DFT results

[r²SCAN+U] GaSc2FeCoO7 (P63mc): magnetization allowing for noncollinear spins = 0.00 T, stabilization energy of the lowest collinear or noncollinear state relative to the ferromagnet = 139 meV per magnetic atom
[r²SCAN+U] Mn3Li8Si4O15 (Cm): magnetization allowing for noncollinear spins = 0.00 T, net magnetic moment per magnetic atom with unconstrained spin directions = 0.00 Bohr magnetons
[r2SCAN meta-GGA] AlFe3N4 (P-43m): magnetization allowing for noncollinear spins = 0.00 T, net magnetic moment per magnetic atom with unconstrained spin directions = 0.00 Bohr magnetons
[r²SCAN+U] AlFe3Mn8Li4O16 (P-4m2): magnetization allowing for noncollinear spins = 0.21 T, net magnetic moment per magnetic atom with unconstrained spin directions = 0.63 Bohr magnetons
[r2SCAN meta-GGA] Sc2FeCuO5 (P-6m2): magnetization allowing for noncollinear spins = 0.00 T, stabilization energy of the lowest collinear or noncollinear state relative to the ferromagnet = 336 meV per magnetic atom
[r²SCAN+U] TiGaIn3Fe6MnO18 (Pnn2): magnetization allowing for noncollinear spins = 0.12 T, stabilization energy of the lowest collinear or noncollinear state relative to the ferromagnet = 210 meV per magnetic atom
[r²SCAN+U] CuFeO2 (R-3): magnetization allowing for noncollinear spins = 0.00 T, stabilization energy of the lowest collinear or noncollinear state relative to the ferromagnet = 191 meV per magnetic atom
[r2SCAN meta-GGA] LiMgMn2Ge2 (P4mm): magnetization allowing for noncollinear spins = 0.41 T, stabilization energy of the lowest collinear or noncollinear state relative to the ferromagnet = 158 meV per magnetic atom
[r2SCAN meta-GGA] CuSrO2 (P6/mmm): magnetization allowing for noncollinear spins = 0.00 T, stabilization energy of the lowest collinear or noncollinear state relative to the ferromagnet = 35 meV per magnetic atom
[r2SCAN meta-GGA] K2Ba4Sr2Cr2ZrTiRu4O24 (C2/m): magnetization allowing for noncollinear spins = 0.08 T, net magnetic moment per magnetic atom with unconstrained spin directions = 0.55 Bohr magnetons
[r²SCAN+U] Os2NiO6 (P42/mnm): magnetization allowing for noncollinear spins = 0.16 T, stabilization energy of the lowest collinear or noncollinear state relative to the ferromagnet = 45 meV per magnetic atom
[DFT-LDA] hexagonal Mn3Ge (P63/mmc): magnetization allowing for noncollinear spins = 0.00 T, stabilization energy of the lowest collinear or noncollinear state relative to the ferromagnet = 135 meV per magnetic atom
[r²SCAN+U] Ti4Mn3Li8O15 (Cm): magnetization allowing for noncollinear spins = 0.00 T, net magnetic moment per magnetic atom with unconstrained spin directions = 0.00 Bohr magnetons
[r²SCAN+U] Ba3Fe3O10As (P213): magnetization allowing for noncollinear spins = 0.00 T, stabilization energy of the lowest collinear or noncollinear state relative to the ferromagnet = 201 meV per magnetic atom
[r²SCAN+U] Mn3MgO4 (P-43m): magnetization allowing for noncollinear spins = 0.00 T, net magnetic moment per magnetic atom with unconstrained spin directions = 0.00 Bohr magnetons
[r2SCAN meta-GGA] Mn3CuNaSe4 (P-43m): magnetization allowing for noncollinear spins = 0.00 T, net magnetic moment per magnetic atom with unconstrained spin directions = 0.00 Bohr magnetons